[HSE06] orthorhombic ordered Mg0.5Zn0.5O in Pmc2_1, No. 26, Pt_Mg defect, chemically ordered alloy (remark: spin-orbit coupling matters here, and is left out; less sure for a partly filled d or f shell; a charge may not be stable; the host's gap may be too narrow): double acceptor level (2-/-) above E_v = 3.63 eV, double acceptor level (2-/-) below E_c = 0.23 eV
[r²SCAN] In-Ga-O in the amorphous phase (In:Ga at. ratio 2:1), In atom (bonded to 5 O; 2.97 Å from the defect) at an O vacancy with one H 4.4 Å away (charge +1; as H on metal; the missing O was bonded to 1 In and 2 Ga; the metals nearest to the vacant site are Ga at 2.1 Å, Ga at 2.5 Å, In at 2.7 Å, In at 3.1 Å and Ga at 3.2 Å) (remark: such values missed their lab check, which had only other elements; a learned potential made the glass): indium-115 quadrupolar coupling C_Q = 264 MHz, asymmetry η_Q of the quadrupole coupling tensor = 0.37
[r²SCAN+rVV10 on rescaled r²SCAN geometries] hexagonal Os in P6_3/mmc, No. 194, one carbon atom captured by a single vacancy, equilibrated vacancies, P_CH4 = P_H2 = 1 bar, provided no compound phase forms (remark: not checked against measurements): log10 of the equilibrium concentration of dissolved C in atoms per host atom at 100 °C = -70.3, log10 of the equilibrium concentration of dissolved C in atoms per host atom at 400 °C = -36.3, log10 of the equilibrium concentration of dissolved C in atoms per host atom at 800 °C = -20.2
[HSE06] interstitial hydrogen near the interface between Si2N2O and Si(001), 0.1 Å inside a-Si2N2O from interface 2, coordinated by 1 N (q = +1) or 1 Si (q = -1) (remark: one site in one model; its depth differs with its charge; this method missed its lab check): E_t − E_v (+1/-1), Si = 0.98 eV, depth of the (+1/-1) transition level below the Si conduction band edge = 0.15 eV, defect level (+1/-1) above E_V of a-Si2N2O = 2.75 eV, separation between the amorphous Si2N2O conduction-band edge and the +1/-1 trap level, E_C − E_t = 2.25 eV
[RPBE on r²SCAN geometries] tetragonal N3 Nb4 in I4/mmm, No. 139, Ca_Nb defect, most stable of the symmetry-inequivalent sites (remark: not checked against measurements): Ca impurity formation energy, referenced to bulk Ca and bulk Nb = 0.54 eV
[rev-vdW-DF2] CH3CNCH2 on the (101) face of Al/Cu-terminated θ-CuAl2 (remark: this method missed its lab check): formation energy taking CH4(g), NH3(g) and H2(g) as reference states = 3.19 eV
[r²SCAN+rVV10 on rescaled PBEsol geometries] Ir in Fm-3m, step along [001] on the (110) surface, unreconstructed, one layer high, from the vicinal (650) surface with terraces 14.9 Å wide (remark: this method missed its lab check; not converged with the slab's thickness or the k-mesh): E_step per period along the step = 304 meV, step line energy = 79.0 meV/Å
[r²SCAN+rVV10] F-terminated Ge(100)-(2×1) (one F per dimer atom), etch step (*Ge)2GeF2 + H(g) → (*Ge)GeHF2 + *Ge• (H• breaking the Ge-Ge back bond; once the site has reacted with 1 F2), cell area 1.28 nm² (remark: not checked against measurements): E_rxn (product minus isolated reactants) = -1.37 eV, reaction energy from separated reactants to product at the most favorable site found = -1.44 eV